Computed values

1. LaOI on WS2: HSE06 with r²SCAN's spin-orbit shift calculated lower sheet's gap 2.04 eV, calculated upper sheet's gap 4.50 eV
2. monolayer ZrNCl stacked on monolayer SnSe$_{2}$: HSE06 with r²SCAN's spin-orbit shift calculated lower sheet's gap 1.45 eV, calculated upper sheet's gap 2.88 eV
3. BiTeI on SnS2: HSE06 with r²SCAN's spin-orbit shift calculated lower sheet's gap 2.46 eV, calculated upper sheet's gap 1.17 eV
4. monolayer Mo$_{x}$W$_{1-x}$S$_{2}$ (x = 0.25) stacked on monolayer HfSeS: HSE06 with r²SCAN's spin-orbit shift calculated lower sheet's gap 1.41 eV, calculated upper sheet's gap 2.05 eV
5. PdSe2 on PtSSe: HSE06 with r²SCAN's spin-orbit shift calculated lower sheet's gap 2.11 eV, calculated upper sheet's gap 2.25 eV
6. monolayer PbI$_{2}$ stacked on monolayer phosphorene: HSE06 with r²SCAN's spin-orbit shift calculated lower sheet's gap 1.55 eV, calculated upper sheet's gap 2.54 eV
7. WSi2N4 on SnSe2: HSE06 with r²SCAN's spin-orbit shift (remark: unreliable, as it has next to no gap) calculated lower sheet's gap 1.45 eV, calculated upper sheet's gap 2.73 eV
8. monolayer WTeSe stacked on monolayer HfSeS: HSE06 with r²SCAN's spin-orbit shift calculated lower sheet's gap 1.41 eV, calculated upper sheet's gap 1.49 eV
9. CH on phosphorene: HSE06 with r²SCAN's spin-orbit shift calculated lower sheet's gap 1.55 eV, calculated upper sheet's gap 4.32 eV
10. phosphorene on In2Se3-oct: HSE06 with r²SCAN's spin-orbit shift (remark: unreliable, as it has next to no gap) calculated lower sheet's gap 1.50 eV, calculated upper sheet's gap 1.55 eV